- alpha-cristobalite SiO2 (101) surface, single silanol coverage 4.9 /nm², reaction O-SiMe3* + WF6 → O-WF5* + SiMe3F (inhibitor's displacement; following O-H* + SiMe3(NMe2) → O-SiMe3* + HNMe2; the grafted Si is bonded to one O of the surface), 1.63 nm² supercell: r2SCAN+rVV10 Bader charge of the reacting O atom at the transition state -1.49 e, Bader charge of the reacting Si atom at the transition state 2.98 e, Bader charge of the reacting W atom at the transition state 3.45 e, Bader charge of the reacting F atom at the transition state -0.73 e